DFT results

Within harmonic transition-state theory on optB88-vdW//rev-vdW-DF2, cleavage of the ring–SiI2 bond in cyclo[CH(SiI2)CHCHCHCH]*, giving (Cp)* and SiI2*, on the (010) face of NiSi terminated by Ni/Si (axes b < a < c) (remark: the same calculation in rev-vdW-DF2 missed its lab check on barriers; the barrier may be far too high, as the path may not begin at the reactant's lowest pose) is found to have a lg(k_rev/s⁻¹) at 300 °C, site-normalised, unit coverages of 2.4.